Calculated properties

* TiLiO2(001) surface in I41/amd, #141, 6.3 Å thick layer: r²SCAN+rVV10 electron work function 2.23 eV